DFT results

Within r2SCAN, Y2ZrN3 in P6_3/mmc, #194 is found to have a formation energy of -1.90 eV/atom. HfGe2O6 in P-31m, #162 was studied in PBEsol, where its formation energy equals -2.33 eV/atom. Li2PbO2 in I4/mmm, #139 was studied in r2SCAN, where its formation energy equals -1.51 eV/atom. Within r²SCAN+rVV10, AlV2Se4 in Fd-3m is found to have a formation energy of -1.00 eV/atom. Nd2PdO4 in Cmce was studied in r2SCAN, where its formation energy equals -2.80 eV/atom. Within r2SCAN, GeIrSe in P2_1/c, #14 is found to have a formation energy of -0.44 eV/atom. Within r²SCAN+U, Gd7Cu16MnO32 in P2, #3 is found to have a formation energy of -1.77 eV/atom. Within vdW-DF-cx, CsNdTe2 in R-3m, #166 is found to have a formation energy of -1.43 eV/atom. Within r2SCAN, Y2CuPaO6 in R-3m is found to have a formation energy of -3.42 eV/atom. Within r²SCAN+rVV10, niobium(IV) selenide (NbSe2) in P-62c, #190 is found to have a formation energy of -0.99 eV/atom. Within r2SCAN, AlTiN2 in R-3m is found to have a formation energy of -1.57 eV/atom. Within r2SCAN, Zr6C5 in C2/m, #12 is found to have a formation energy of -0.97 eV/atom. ordered ZnGa1.5Al0.5O4 in R-3m, #166 was studied in r2SCAN, where its formation energy equals -2.22 eV/atom. Li3In3SiTe4Se4 in P-4 was studied in r²SCAN+rVV10, where its formation energy equals -0.77 eV/atom. SrDy3Si4 in Pmmn was studied in r²SCAN+rVV10, where its formation energy equals -0.82 eV/atom. Na13Nb4O17 in P-1, #2 was studied in r2SCAN, where its formation energy equals -2.35 eV/atom. copper monoxide (CuO) in P-1, #2 was studied in r²SCAN+U+rVV10, where its formation energy equals -0.74 eV/atom. In experiments on CuO (monoclinic, C2/c), the formation enthalpy is -155.2 kJ/mol (298 K). Within r2SCAN, Ni3Ga2Al in P6/mmm, #191 is found to have a formation energy of -0.43 eV/atom. K15Sc7Ir8O30 in C2/m, #12 was studied in HSE06, where its formation energy equals -1.88 eV/atom. Within r2SCAN, Sr2Si3O8 in P2_1/c, #14 is found to have a formation energy of -3.19 eV/atom. Zr3TaN4 in Pm-3m was studied in r²SCAN+rVV10, where its formation energy equals -1.77 eV/atom. Within r2SCAN, Ti2CN in R-3m, #166 is found to have a formation energy of -1.50 eV/atom. TiNb13ReB30 in P-6m2, #187 was studied in r2SCAN, where its formation energy equals -0.71 eV/atom. NiHg3 in Cmmm, #65 was studied in r2SCAN, where its formation energy equals 0.11 eV/atom. LiMgZnAlS4 in Pc, #7 was studied in r2SCAN, where its formation energy equals -1.40 eV/atom. Within r²SCAN+rVV10, K4IrCuSn9 in I4mm, #107 is found to have a formation energy of -0.19 eV/atom. Within r2SCAN, Ba2CaB6O12 in R-3, #148 is found to have a formation energy of -2.92 eV/atom. RbAc6P5Te2 in P6_3/mmc, #194 was studied in HSE06, where its formation energy equals -1.68 eV/atom. MgCu2Si2 in I4/mmm, #139 was studied in PBEsol, where its formation energy equals -0.12 eV/atom. Zn15Hf16SnO48 in R3, #146 was studied in HSE06, where its formation energy equals -2.70 eV/atom. Na2Y2Cu(BO3)3 in Ima2, #46 was studied in r2SCAN, where its formation energy equals -2.70 eV/atom. Within r2SCAN, ordered In0.5Ga1.5GeS in C2, #5 is found to have a formation energy of -0.36 eV/atom.